Computed values

rVV10 gives Mg3MnN2O [P4/mmm] a cell volume per atom of 11.1 Å^3/atom.

r²SCAN predicts that CrV2CN2 [I4/mmm] (remark: not the ground state; doubtful) has a cell volume per atom of 8.9 Å^3/atom.

PBEsol predicts that MgSnB4 [P6/mmm] has a cell volume per atom of 10.8 Å^3/atom.

PBEsol gives Na3NO3Se [R3c] a cell volume per atom of 14.3 Å^3/atom.